| formula | case | functional | remark | nuclear quadrupole coupling constant C_Q of ¹⁷O [MHz] |
|---|---|---|---|---|
| amorphous In-Ga-Zn oxide (In:Ga:Zn = 2:3:1) | O atom (bonded to 1 In, 1 Ga and 1 Zn at 1.82 to 2.10 Å), defect-free, quenched sample 1 | LAK on r2SCAN geometries | such values missed their lab check; a learned potential made the glass | 3.61 |
| amorphous InGaZnO4 of low density (4.75 g/cm³) | O atom (bonded to 2 In and 2 Zn; 3.55 Å from the defect) at an O vacancy (charge +2; the missing O was bonded to 1 In, 1 Ga and 1 Zn; nearest metals Zn at 2.3 Å, In at 3.3 Å, Ga at 3.3 Å and In at 3.6 Å) | LAK on r2SCAN geometries | such values missed their lab check; a learned potential made the glass | -1.18 |